DFT results

BaSrLaBiO6 (Cm, No. 8) (fixed BaSrLaTaO6 cell) was studied in r²SCAN, where its median energy of the optical transitions equals 8.283 eV.

double perovskite BYNO (+1% uniaxial deformation along [111], cell otherwise fixed) was studied in GGA-PBEsol, where its energy relative to the unstrained cell equals 0.909 meV/atom and its uniaxial stress, positive in tension equals 2.284 GPa.